DFT results

When an In atom (with a share of the trapped electrons; neighbours O at 2.11, 2.12 and 2.17 Å; nearest metal In at 2.90 Å; 3.02 Å from the defect) at interstitial H (charge -1; as a hydroxyl; nearest metals Ga at 2.4 Å, In at 2.5 Å, In at 2.8 Å, In at 3.0 Å and In at 3.6 Å) in In-Ga-Zn oxide (amorphous, 3:2:1 metal atomic ratio) is calculated with r2SCAN (remark: a learned potential made the glass; it may ionize in a larger cell; metals trap two of the electrons, and in HSE06 such forms are almost never as stable as charge +1), the gain of s electrons in the atom's sphere (relative to the same atom without the defect) is 0.17.
When an In atom (with a share of the trapped electrons; neighbours O at 2.14, 2.14, 2.23, 2.56 and 2.62 Å; nearest metal In at 3.05 Å; 1.74 Å from the defect) at an O vacancy with one H 2.0 Å away (charge -1; as H on metal; the missing O was bonded to 3 In; the metals nearest to the vacant site are In at 1.7 Å, In at 1.7 Å, In at 2.2 Å, Ga at 3.6 Å and Ga at 3.6 Å) in In-Ga-Zn oxide (amorphous, 3:1:2 metal atomic ratio) is calculated with r2SCAN (remark: a learned potential made the glass; metals trap two of the electrons, and in HSE06 such forms are almost never as stable as charge +1), the gain of s electrons in the atom's sphere (relative to the same atom without the defect) is 0.11.